{"formula": "Hg₂Tl₇", "sg": "C2/m", "xc": "r²SCAN+rVV10", "ρ [g cm⁻³]": 12.04, "ΔE vs. competing phases [meV atom⁻¹]": 11, "cohesive energy (E_coh) [eV atom⁻¹]": 2.00, "D(EF) [per eV per atom]": 0.47}